First-principles data

compound & system & theory & remark & ⁷⁵As hyperfine principal component A1 (ordered by increasing magnitude) [MHz] & intermediate-magnitude principal value of the ⁷⁵As hyperfine tensor [MHz] & arsenic-75 hyperfine tensor eigenvalue with the largest absolute value [MHz] \\
\hline
gallium arsenide & Va(As)-Be(Ga) complex, charge -1, spin 1/2, about Cs symmetry, nucleus: As with 4 Ga at 2.45 to 2.49 Å, 2.49 Å from the atom with the most spin & DFT-HSE06 & this charge is never the stable one; the isotropic part lacks core polarization; in a test radical the isotropic part was over 25% off the all-electron value & 109 & 112 & 159 \\